First-principles data

Within DFT-r2SCAN, an In atom (bonded to 4 O; 3.14 Å from the defect) at an O vacancy holding one H (charge +1; as H on metal; the missing O was bonded to 2 In and 2 Ga; nearest metals Ga at 1.8 Å, In at 2.1 Å, Ga at 2.3 Å, In at 2.5 Å and In at 3.6 Å) in amorphous InGaZnO4 (cooled at 270 K/ps) (remark: not checked against measurements; a learned potential made the glass; without the cell's charged background, about 0.2 eV higher per unit of positive charge; with the core hole its sign may differ) is found to have an initial-state chemical shift of the In 1s binding energy from its mean in the defect-free film of 0.09 eV and an initial-state chemical shift of the In 1s XPS binding energy from the same atom's defect-free value of 0.03 eV.